{"formula": "FeCo6Ge", "sg": "No. 187", "xc": "DFT (LDA)", "net spin moment [μ_B/atom]": 1.13}
{"formula": "PtCo4Ni", "sg": "No. 156", "xc": "DFT (LDA)", "net spin moment [μ_B/atom]": 1.24}